Simulation summary

## BaRhZnIn [R3m]
DFT (r2SCAN) results
imaginary part of the interband dielectric function at 3 eV: 5.3
imaginary part of the interband dielectric function at 5 eV: 4.6

## Ti₄Sn₂CO [P3̄m1]
DFT (r2SCAN) results
imaginary part of the interband dielectric function at 0.5 eV: 73
imaginary part of the interband dielectric function at 0.75 eV: 35
imaginary part of the interband dielectric function at 1 eV: 29
imaginary part of the interband dielectric function at 1.25 eV: 23
imaginary part of the interband dielectric function at 1.5 eV: 23
imaginary part of the interband dielectric function at 2 eV: 16

## MgHfRh₂ [P4/mmm]
DFT (r2SCAN) results
imaginary part of the interband dielectric function at 0.5 eV: 53
imaginary part of the interband dielectric function at 0.75 eV: 61
imaginary part of the interband dielectric function at 1 eV: 46
imaginary part of the interband dielectric function at 1.25 eV: 34
imaginary part of the interband dielectric function at 1.5 eV: 29
imaginary part of the interband dielectric function at 2 eV: 15

## Fe₁₂NiGe₃ [Pm3̄m]
DFT (r2SCAN) results
imaginary part of the interband dielectric function at 0.5 eV: 68
imaginary part of the interband dielectric function at 0.75 eV: 30
imaginary part of the interband dielectric function at 1 eV: 25
imaginary part of the interband dielectric function at 1.25 eV: 20
imaginary part of the interband dielectric function at 1.5 eV: 20
imaginary part of the interband dielectric function at 2 eV: 23

## AuIn₂Se [Cmc2₁]
r2SCAN+rVV10 results
imaginary part of the interband dielectric function at 0.5 eV: 4.7
imaginary part of the interband dielectric function at 0.75 eV: 5.9
imaginary part of the interband dielectric function at 1 eV: 11
imaginary part of the interband dielectric function at 1.25 eV: 18
imaginary part of the interband dielectric function at 1.5 eV: 22
imaginary part of the interband dielectric function at 2 eV: 18

## Ba₂In₂As₂P [C2/m]
r2SCAN+rVV10 results
imaginary part of the interband dielectric function at 3 eV: 11
imaginary part of the interband dielectric function at 5 eV: 7.9

## ZrVCo₄ [F4̄3m]
DFT (r2SCAN) results
imaginary part of the interband dielectric function at 3 eV: 16
imaginary part of the interband dielectric function at 5 eV: 8.8

## EuRh6Si4 [P-6m2]
DFT (r2SCAN) results
imaginary part of the interband dielectric function at 3 eV: 14
imaginary part of the interband dielectric function at 5 eV: 8.3

## Ca₂AgAl [P4/mmm]
DFT (r2SCAN) results
imaginary part of the interband dielectric function at 0.5 eV: 62
imaginary part of the interband dielectric function at 0.75 eV: 37
imaginary part of the interband dielectric function at 1 eV: 18
imaginary part of the interband dielectric function at 1.25 eV: 10
imaginary part of the interband dielectric function at 1.5 eV: 9.0
imaginary part of the interband dielectric function at 2 eV: 7.3

## VW₄Cr [P4/mmm]
DFT (r2SCAN) results
imaginary part of the interband dielectric function at 3 eV: 21
imaginary part of the interband dielectric function at 5 eV: 22

## Zr₄CSb₂As [P3̄m1]
DFT (r2SCAN) results
imaginary part of the interband dielectric function at 3 eV: 13
imaginary part of the interband dielectric function at 5 eV: 9.5

## YScRuPt [P4mm]
DFT (r2SCAN) results
imaginary part of the interband dielectric function at 0.5 eV: 94
imaginary part of the interband dielectric function at 0.75 eV: 74
imaginary part of the interband dielectric function at 1 eV: 53
imaginary part of the interband dielectric function at 1.25 eV: 36
imaginary part of the interband dielectric function at 1.5 eV: 21
imaginary part of the interband dielectric function at 2 eV: 15